DFT results

formula  space group  functional  result  lab value
Sr3SnS4  R3m, No. 160  HSE06  theoretical smallest direct band-gap energy Eg,dir 1.63 eV  -
BaMg3SiN4  I41/a  HSE06  theoretical smallest direct band-gap energy Eg,dir 3.72 eV  BaMg3SiN4 (P-1): band gap = 4.0 eV (approximate)
KMg4As3  P4/mmm  HSE06  theoretical smallest direct band-gap energy Eg,dir 1.82 eV  -
CaGeTe2  Fd-3m, No. 227  HSE06  theoretical smallest direct band-gap energy Eg,dir 2.33 eV  -
Cs2Na3TaO5  C2/c, No. 15  HSE06  theoretical smallest direct band-gap energy Eg,dir 4.95 eV; theoretical Eg (with SOC) 4.93 eV  -
Hg2Mo2O7  P-1, No. 2  HSE06  theoretical smallest direct band-gap energy Eg,dir 3.03 eV  -
Na2AgBi  Cmcm, No. 63  HSE06  theoretical smallest direct band-gap energy Eg,dir 1.02 eV  -
Hf(BO3)F  Pmma, No. 51  HSE06  theoretical smallest direct band-gap energy Eg,dir 6.20 eV; density 5.28 g cm⁻³; energy above the convex hull of competing phases 7 meV/atom  -
SrHI  P4/nmm, No. 129  HSE06  theoretical smallest direct band-gap energy Eg,dir 4.46 eV  -
Na2SrIn2O5  Cm  HSE06  theoretical smallest direct band-gap energy Eg,dir 3.50 eV; density 5.56 g cm⁻³  -
K2Ga2Sb2O7  P-3m1  HSE06  theoretical smallest direct band-gap energy Eg,dir 4.66 eV  -
CaBeI4  I4_1/a, No. 88  HSE06  theoretical smallest direct band-gap energy Eg,dir 4.14 eV  -
HgMoO4  C2/c, No. 15  HSE06  theoretical smallest direct band-gap energy Eg,dir 4.04 eV; density 7.05 g cm⁻³; energy above the convex hull of competing phases -28 meV/atom  -
CaHBr  P4/nmm  HSE06  theoretical smallest direct band-gap energy Eg,dir 5.19 eV  -
BeAs  P2_1/m, No. 11  r2SCAN  theoretical smallest direct band-gap energy Eg,dir 0.65 eV  -
LiSbTeO6  R3, No. 146  HSE06  theoretical smallest direct band-gap energy Eg,dir 3.25 eV  -